Calculated properties

compound	space group	functional	remark	enthalpy of formation [eV per atom]
monoclinic Na₃SbCo₂O₆	C2/m	r2SCAN+rVV10	doubtful: it includes the strain energy of another functional's geometry	-1.62